Computed values

hybrid DFT (HSE06) predicts that a defect pair of hydrogen at an interstitial site and a native oxygen interstitial in cubic Y2O3 (charge 0, spin 1/2, about C1 symmetry, nucleus: Y with 7 O at 2.25 to 2.47 Å, 2.47 Å from the atom with the most spin) (remark: this charge is never the stable one) has a Voronoi atomic spin population ρ of 0.005 electrons, an integrated p spin density inside the atomic PAW sphere of 0.005 electrons, an integrated d spin density inside the atomic PAW sphere of 0.004 electrons and a f component of the site's PAW-sphere spin magnetisation of 0.003 electrons.
PBEsol on HSE06 geometries gives Pt on Ti's site in rutile TiO2 (P42/mnm) (charge -1, spin 1/2, about D2h symmetry, nucleus: Ti with 6 O at 1.88 to 1.99 Å, 3.58 Å from the atom with the most spin, mean of 4 alike) a Voronoi atomic spin population ρ of 0.093 electrons.
r2SCAN on HSE06 geometries gives vanadium (V, which isn't a vacancy) on Al's site in wurtzite AlN (P63mc) (charge -1, spin 3/2, about C1 symmetry, nucleus: V with 4 N at 2.06 to 2.11 Å, part of the defect and with the most spin) a Voronoi atomic spin population ρ of 2.508 electrons.
r2SCAN on HSE06 geometries predicts that S on Ge's site next to a vacancy of Ge in diamond-cubic Ge (Fd-3m) (at the measured lattice, charge -1, spin 1/2, about Cs symmetry, nucleus: Ge with 4 Ge at 2.46 to 2.53 Å, 2.53 Å from the atom with the most spin, mean of 2 alike) (remark: probably depends on the cell's size; sensitive to the k-mesh) has a Voronoi atomic spin population ρ of 0.066 electrons.
r2SCAN on HSE06 geometries predicts that a defect pair of titanium substituting for zirconium and fluorine at an interstitial site in monoclinic ZrO2 (charge -2, spin 1/2, about C1 symmetry, nucleus: Zr with 7 O at 2.03 to 2.33 Å, 3.74 Å from the atom with the most spin) has a Voronoi atomic spin population ρ of 0.008 electrons.
DD-PBE0 on HSE06 geometries gives a defect pair of tungsten substituting for hafnium and an oxygen vacancy in monoclinic HfO2 (P21/c) (charge +1, spin 1/2, on the O site with 4 Hf at a mean 2.20 Å, about C1 symmetry, nucleus: W with 6 O at 1.94 to 2.21 Å, part of the defect and with the most spin) a Voronoi atomic spin population ρ of 0.838 electrons.
DD-PBE0 on HSE06 geometries predicts that a defect pair of aluminum substituting for silicon and phosphorus substituting for silicon in HfSiO4 (I41/amd) (charge -1, spin 1/2, about C1 symmetry, nucleus: P with 4 O at 1.60 to 1.69 Å, part of the defect and with the most spin) (remark: this charge is never the stable one) has a Voronoi atomic spin population ρ of 0.481 electrons.
hybrid DFT (HSE06) predicts that a defect pair of carbon substituting for oxygen and potassium at an interstitial site in α-quartz SiO2 (charge 0, spin 1/2, about C1 symmetry, nucleus: K with 8 O at 2.48 to 3.01 Å, part of the defect, 4.96 Å from the atom with the most spin) has a Voronoi atomic spin population ρ of 0.000 electrons.
DD-PBE0 on HSE06 geometries gives a defect pair of scandium substituting for silicon and vanadium substituting for silicon in 4H-SiC (4H polytype, charge +1, spin 1/2, on the quasi-cubic site of Si and the quasi-cubic site of Si, about C1 symmetry, nucleus: Sc with 5 C at 2.08 to 2.94 Å, part of the defect, 2.17 Å from the atom with the most spin) a Voronoi atomic spin population ρ of 0.099 electrons.
r2SCAN on HSE06 geometries gives a defect pair of silicon substituting for gallium and a gallium vacancy in zinc-blende GaP (charge 0, spin 1, about Cs symmetry, nucleus: Ga with 4 P at 2.35 to 2.38 Å, 2.35 Å from the atom with the most spin, mean of 2 alike) a Voronoi atomic spin population ρ of 0.008 electrons.
DD-PBE0 on HSE06 geometries gives osmium substituting for gallium in monoclinic Ga2O3 (charge +1, spin 1, on the Ga site with 6 O at a mean 2.00 Å, about Cs symmetry, nucleus: Ga with 4 O at 1.82 to 1.88 Å, 3.38 Å from the atom with the most spin, mean of 2 alike) a Voronoi atomic spin population ρ of 0.005 electrons.
DD-PBE0 on HSE06 geometries gives a defect pair of fluorine substituting for oxygen and tantalum substituting for hafnium in ordered Hf0.5Zr0.5O2 (Pc) (polar orthorhombic phase, Hf and Zr in alternate (001) planes, charge -1, spin 1/2, on the O site with 2 Hf and 2 Zr at a mean 2.19 Å, about C1 symmetry, nucleus: Zr with 6 O at 1.99 to 2.29 Å and 1 F at 2.33 Å, 3.88 Å from the atom with the most spin) (remark: this charge is never the stable one) a Voronoi atomic spin population ρ of 0.013 electrons.
PBEsol on HSE06 geometries predicts that C on O's site next to F on O's site in bixbyite In2O3 (Ia-3) (charge 0, spin 1/2, about C1 symmetry, nucleus: In with 4 O at 2.11 to 2.23 Å and 1 C at 2.17 Å, 2.17 Å from the atom with the most spin) (remark: this charge is never the stable one) has a Voronoi atomic spin population ρ of 0.016 electrons.
r2SCAN on HSE06 geometries gives a substitutional palladium dopant in diamond (C) (charge -2, spin 1, about C3v symmetry, nucleus: C with 4 C at 1.54 to 1.57 Å, 2.91 Å from the atom with the most spin, mean of 6 alike) a Voronoi atomic spin population ρ of 0.012 electrons.
hybrid DFT (HSE06) predicts that gold substituting for silicon in zinc-blende Si0.5Ge0.5 (an ordered alloy, charge 0, spin 1/2, about Cs symmetry, nucleus: Si with 4 Ge at 2.38 to 2.41 Å, 2.38 Å from the atom with the most spin, mean of 2 alike) (remark: not the lowest state that a search found; the ground state is unsure; sensitive to the k-mesh) has a Voronoi atomic spin population ρ of 0.039 electrons, a N_s↑ − N_s↓ in the atom's PAW sphere of 0.002 electrons, an integrated p spin density inside the atomic PAW sphere of 0.011 electrons and an integrated d spin density inside the atomic PAW sphere of 0.003 electrons.
r2SCAN on HSE06 geometries predicts that titanium at an interstitial site in zinc-blende GaAs (F-43m) (charge +1, spin 3/2, about Td symmetry, nucleus: Ga with 4 As at 2.39 to 2.53 Å and 1 Ti at 2.63 Å, 2.63 Å from the atom with the most spin, mean of 4 alike) has a Voronoi atomic spin population ρ of 0.053 electrons.
DD-PBE0 on HSE06 geometries predicts that a defect pair of oxygen substituting for phosphorus and an indium vacancy in zinc-blende InP (F-43m) (charge -1, spin 1/2, about Cs symmetry, nucleus: P with 3 In at 2.51 to 2.53 Å, 3.98 Å from the atom with the most spin, mean of 2 alike) has a Voronoi atomic spin population ρ of 0.032 electrons.
r2SCAN on HSE06 geometries predicts that a defect pair of beryllium substituting for gallium and phosphorus substituting for nitrogen in wurtzite GaN (P63mc) (charge 0, spin 1/2, about Cs symmetry, nucleus: P with 3 Ga at 2.24 to 2.25 Å and 1 Be at 2.25 Å, part of the defect and with the most spin) has a Voronoi atomic spin population ρ of 0.433 electrons.
PBEsol on HSE06 geometries predicts that copper substituting for tin in rutile SnO2 (P42/mnm) (charge 0, spin 3/2, about C2v symmetry, nucleus: Sn with 6 O at 2.05 to 2.08 Å, 3.58 Å from the atom with the most spin, mean of 2 alike) (remark: the ground state is unsure) has a Voronoi atomic spin population ρ of 0.002 electrons.
r2SCAN on HSE06 geometries predicts that copper substituting for boron in BN (F-43m) (charge -1, spin 1/2, about Cs symmetry, nucleus: Cu with 4 N at 1.81 to 1.82 Å, part of the defect and with the most spin) has a Voronoi atomic spin population ρ of 0.517 electrons.
PBEsol on HSE06 geometries gives a defect pair of a silicon antisite on the nitrogen site and a silicon antisite on the nitrogen site in β-Si3N4 (charge -1, spin 1/2, on the N site with 3 Si at a mean 1.73 Å and the N site with 3 Si at a mean 1.73 Å, about C1 symmetry, nucleus: Si with 4 N at 1.72 to 1.80 Å, 2.7 Å from the atom with the most spin) (remark: this charge is never the stable one) a Voronoi atomic spin population ρ of 0.137 electrons.